DFT results

At the LAK level, PbGe4Se2Te3 (Cm) (remark: doubtful) shows an electron effective mass of 0.17 m_0.
According to PBE+U, GeZrO4 (Pc) (on the lattice of HfZrO4) has an electron effective mass of 0.95 m_0.